The band of the antisymmetric Si-O stretch of O bonded to two Si (one mode per cell) at the reacting site before the step O-SiMe3* + SiCl4 → O-SiCl3* + SiMe3Cl (earlier: SiMe3(NMe2) binds at O-H and loses NMe2 as HNMe2) on hydroxylated (101) face of α-cristobalite SiO2 with 4.9 OH nm⁻² present as single silanols (1.6 nm² supercell) was studied in r2SCAN+rVV10 (remark: not checked against measurements), where its infrared intensity (per cell, field normal to the surface) equals 350 km/mol.